Q: What does HSEsol give for a (100)-oriented surface of Rb2SiH5F (space group I4mm, no. 107) (5.7 Å slab)?
A: The theoretical smallest direct gap is 3.540 eV.

Task: estimate the DD-r²SCANH result for the Cd(Hg) defect in HgMgSi2P4 (space group I-4, no. 82) (1 of 5 replaced).
Answer: theoretical widest gap near the Fermi level 2.279 eV and theoretical gap between filled and empty levels 2.279 eV

Q: What does r²SCAN+rVV10 give for a (100)-oriented surface of HgCd4S4Te (space group Imm2, no. 44) (6.4 Å slab) (remark: doubtful: it includes the strain energy of another functional's geometry)?
A: The surface energy is 0.49 J/m2.

Q: What does r²SCAN+D3(BJ) give for a (100)-oriented surface of Y2Be2SiO7 (space group P-421m, no. 113) (7.3 Å slab)?
A: The surface energy is 1.64 J/m2.